DFT results

| Crystal | Symmetry | System | Theory | Result |
|---|---|---|---|---|
| alpha-Bi$_2$Se$_3$ | - | under -1% of biaxial strain in the (0001) plane | PBE+D3 | calculated gap between filled and empty levels 0.186 eV |
| TiSiC$_2$ | P6$_3$mc | (10-10)-oriented surface, 8.4 Å film | LDA | electron affinity 4.6 eV |